Crystal; Symmetry; Functional; Result
PbGd2S4; #122; HSE06; "calculated E_g^dir 3.09 eV; crystal density 6.91 g/cm^3; decomposition energy ΔE_d (compound minus competing phases) 55 meV atom⁻¹"
SiTe2 (silicon ditelluride); #217; r²SCAN; magnetic moment 0.00 Bohr magnetons per atom